Q: What does r2SCAN+U give for Ba2CuMgFe2F14 (C2/c, monoclinic)?
A: The site moments (Cu) is -0.80 μB and the site moments (Fe) is 4.06 μB.

Q: What does r2SCAN+U give for KTlNiF6 (P-31c, trigonal)?
A: The hole mass (in the ab plane) is 36 m_e.